{"formula": "amorphous In-Zn-O with In:Zn = 1:1", "case": "O atom (bonded to 3 In and 1 Zn; 3.63 Å from the defect) at an O vacancy holding two H (charge +2; as one H on metal and a hydroxyl; the missing O was bonded to 2 In and 1 Zn; nearest metals Zn at 1.9 Å, In at 2.0 Å, In at 2.3 Å, In at 3.2 Å and In at 3.4 Å)", "xc": "HSE06 on r²SCAN geometries", "remark": "such values missed their lab check; a learned potential made the glass", "nuclear quadrupole coupling constant C_Q of ¹⁷O [MHz]": 1.94}
{"formula": "hydrogenated amorphous silicon carbon nitride (SiCN:H) with 39 at.% H (model composition Si36N22C28H54)", "case": "reaction Si-H + CH3OH → Si-OCH3 + H2 of one molecule with one Si-H bond, at one 1.49 Å bond picked for a low transition state, with the attacked Si bonded to 1 H, 2 N and 1 C, and the leaving H to 1 Si", "xc": "r²SCAN+rVV10", "remark": "the glass is a bond-switching model; other bonds change too", "ZPE correction to the barrier measured from the separated reactants (free gas and empty glass) [eV]": -0.09}
{"formula": "trinickel silicide", "sg": "Pm-3m", "case": "neutral V_Si center, removed Si referred to the pure element", "xc": "r²SCAN+rVV10 on rescaled r²SCAN geometries", "remark": "not checked against measurements", "defect formation enthalpy ΔHf [eV]": 3.87}
{"formula": "2H-phase WSe2 (P63/mmc) with 2% Ta-for-W substitution (dopant concentration 3.2×10²⁰ cm⁻³)", "case": "bulk layered crystal, periodic array of neutral dopants, at the undoped r2SCAN+rVV10 lattice, no spin-orbit coupling", "xc": "TASK on r²SCAN+rVV10 geometries", "remark": "not checked against measurements", "band velocity renormalization v/v_undoped at the Fermi surface (corrected for Brillouin-zone folding)": 0.97, "spectral weight retained by the unfolded band at EF [%]": 79, "Ta-projected weight of the band at EF [%]": 5.3, "site-projected band weight at the Fermi surface (replaced atom, before doping) [%]": 1.4}
{"formula": "the reaction TaNBr2* + H* → TaNBr* + HBr* on N-terminated ε-TaN(10-11)", "xc": "optB88-vdW//rev-vdW-DF2", "remark": "this method puts whole depositions too far uphill", "reaction energy at infinite separation of the adsorbed species [eV]": 2.67}
{"formula": "TiN(001)/a-Al2O3/TiN(001) (+5.2 O/nm²)", "case": "O atom (bonded to 2 Al at 1.83 to 1.91 Å and 1 Y at 2.26 Å; bonded to the added Y; 4.2 Å into the amorphous Al2O3 from the electrode's outer plane) at Y on Al's site (3.6 Å into the amorphous Al2O3 from the electrode's outer plane) in a stack", "xc": "PBEsol ΔSCF on r²SCAN geometries", "remark": "atoms' shifts narrowly missed their lab check; one small model of the interface; the stack has a lower, rebuilt form; includes a wider rearrangement of the stack; atoms move off their sites; the shift's zero is unsure by a few tenths of an eV", "O 1s core-level shift relative to the mean binding energy 3 to 5.5 Å from the metal in defect-free amorphous Al2O3 [eV]": -0.75, "initial-state O 1s binding-energy shift with respect to the mean peak position 3–5.5 Å from the metal in amorphous Al2O3 without the defect [eV]": -0.26, "core-hole screening contribution to the O 1s binding energy shift, referenced to the average over sites 3–5.5 Å from the metal in defect-free a-Al2O3 [eV]": -0.49}
{"formula": "wurtzite GaN", "sg": "P63mc", "case": "Fe on Ga's site next to a vacancy of N, charge 0, spin 2, about Cs symmetry, nucleus: Ga with 3 N at 1.94 Å, 3.08 Å from the atom with the most spin", "xc": "r²SCAN on HSE06 geometries", "remark": "the isotropic part lacks core polarization; in a test radical the isotropic part was over 25% off the all-electron value", "A_iso(⁶⁹Ga) [MHz]": 21.5, "anisotropic part (A∥ − a_iso)/2 of the ⁶⁹Ga hyperfine interaction [MHz]": 1.51}
{"formula": "CeO2", "sg": "Fm-3m", "case": "fluorite-type structure, in tension along [111], other stresses relaxed", "xc": "RPBE", "remark": "the same calculation in r2SCAN missed its lab check", "ideal strength in tension (first peak of the true stress vs. strain curve) [GPa]": 6.84}